Compound, Symmetry, Functional, Atomic volume [Å³ per atom]
MnFe₂O₅, "Cc, #9", r2SCAN+U, 10.1
Ba₇Th(BO₃)₆, "R3̄, #148", r2SCAN meta-GGA, 15.7